Computed values

Calculations on interstitial P in zinc-blende GaP (F-43m) (charge 0, spin 1/2, about Cs symmetry, nucleus: Ga with 4 P at 2.33 to 2.41 Å, 2.78 Å from the atom with the most spin, mean of 2 alike) with HSE06 hybrid DFT yield a net spin within the atom's Voronoi cell of 0.016 electrons, an atomic p spin population ρp (PAW sphere) of -0.007 electrons and a d-projected spin magnetization within the atom's PAW sphere of 0.018 electrons.